Computed values

| Crystal | Symmetry | Method | ΔH$_f$ [eV/atom] | measured |
|---|---|---|---|---|
| Mn$_3$Fe$_2$Se$_6$ | #5 | DFT-r2SCAN | -0.65 | - |
| Na$_2$ZnO$_2$ | #72 | r2SCAN+U | -1.57 | Na2ZnO2 (phase not stated): formation enthalpy = -188 kcal/mol (298 K) |
| FeSiS | #14 | DFT-PBE | -0.39 | - |
| Mn2V5O8 | C2/m | r2SCAN+U | -2.19 | - |
| Mg3Pd4Pt2Cu3 | P-4m2 | DFT-r2SCAN | -0.50 | - |
| Ir$_4$Be$_3$B | #65 | DFT-PBE | -0.44 | - |
| Ca$_2$CdP$_2$ | #36 | DFT-HSE06 | -1.01 | - |
| CsAgFeF$_6$ | #15 | r2SCAN+U | -2.34 | - |
| WTcCl6 | P-31m | r2SCAN+U+rVV10 | -0.98 | - |
| cubic BaHfS$_3$ | - | r2SCAN+rVV10 | -2.13 | - |
| (POCl$_3$)(Cl$_2$) | #11 | r2SCAN+D4 | -0.94 | - |
| SmZrSb | #139 | DFT-r2SCAN | -0.95 | - |